Formula, Symmetry, System, experiment, Method, Remark, Result
HfSiC2, P63mc, -, -, TASK, -, hole effective mass (harmonic mean over directions) 0.532 mₑ
In6N3PAs2, #157, at 2 GPa, -, DFT-PBEsol, -, lowest ω_opt(Γ) (< 0 if imaginary) 46.97 cm⁻¹
NbWSe4, #10, -, -, rVV10, -, mass density 7.399 g/cc; mean nearest-neighbour distance 2.603 Å; lattice constant a 5.936 Å; length of lattice vector b 3.428 Å; unit-cell edge length c 6.835 Å; angle β between the conventional lattice vectors a and c 107.0 degrees
Hg3Te2Cl2, I213, -, -, rSCAN, -, enthalpy of formation -0.52 eV per atom
Co4Cu5, #139, -, -, EAM (force field), -, polycrystalline shear modulus in the Voigt-Reuss-Hill approximation 60.53 GPa; aggregate Young's modulus Y (VRH) 157.8 GPa; elastic tensor component C11 240.3 GPa; elastic tensor component C12 49.93 GPa; elastic tensor component C13 112.1 GPa; elastic tensor component C33 174.0 GPa
NiIn2, #140, -, -, PET-OMat-S (machine-learned potential), without LO-TO splitting, ω_max(Γ) 193 cm⁻¹
Ca2Pt3Au3Al4, #65, -, -, hybrid DFT (HSE06), -, enthalpy of formation -0.84 eV per atom
AgF2, P21/c, -, -, PET-OMat-S (machine-learned potential), without LO-TO splitting, ω_max(Γ) 437 cm⁻¹
MnTe, F-43m, -, "MnTe (NiAs type, P63/mmc): ordered moment = 5 μB (for Mn)", optB88-vdW, not the ground state, N(E) within ~0.2 eV of E_F 0.658 states/eV per atom; average Fermi velocity 1.700 10⁵ m/s; DOS spin polarization near E_F -62.90 %; highest spin magnetic moment among all atomic sites 4.277 μ_B
In5AsSb4, #44, -, -, vdW-DF, doubtful: it includes the strain energy of another functional's geometry, enthalpy of formation -0.13 eV per atom
AgZr2Sn, #139, -, -, DFT-PBEsol, -, enthalpy of formation -0.39 eV per atom
InAlP2, #160, -, -, DFT (r2SCAN), -, lattice constant a 4.021 Å; unit-cell edge length c 39.52 Å; mass density 3.668 g/cc; mean nearest-neighbour distance 2.427 Å; min. Al–1NN distance 2.356 Å; longest Al–neighbour distance in the first coordination sphere 2.433 Å